First-principles data

Cl-covered Si(110), neutral Ga atom on Si's site, 1.25 nm² cell
functional: r2SCAN+rVV10
remark: includes the strain of a crowded layer
⟨d(Ga–host)⟩ for the bonds of Ga in the top atomic layer: 2.42 Å
mean Ga–host bond length with Ga one atomic layer below the topmost layer: 2.38 Å
d_mean of the Ga–host bonds, Ga in the 3rd atomic layer: 2.39 Å
mean length of the Ga atom's bonds to the host (in the fourth atomic layer): 2.38 Å
average Ga–host bond length for Ga in the sixth atomic layer: 2.38 Å
mean length of the Ga atom's bonds to the host (in the top atomic layer, without that site's Cl): 2.33 Å

clean Si(001)-2×1, with its top two layers of Ge, neutral Ga atom on Si's site, 2.36 nm² cell
functional: r2SCAN+rVV10
remark: includes a rearrangement of the surface
mean length of the Ga atom's bonds to the host (in the third atomic layer (under a dimer row)): 2.58 Å